{"compound": "monoclinic ZrO2", "space_group": "P21/c", "system": "Al on Zr's site next to C on O's site, charge 0, spin 1/2, on the O site with 3 Zr at a mean 2.09 Å, about C1 symmetry, nucleus: Zr with 7 O at 2.03 to 2.34 Å, 3.31 Å from the atom with the most spin", "method": "r2SCAN on HSE06 geometries", "remark": "this charge is never the stable one; the isotropic part lacks core polarization; in a test radical the isotropic part was over 25% off the all-electron value", "axial hyperfine parameter b of ⁹¹Zr (defined by A∥ = a + 2b) [MHz]": -1.44}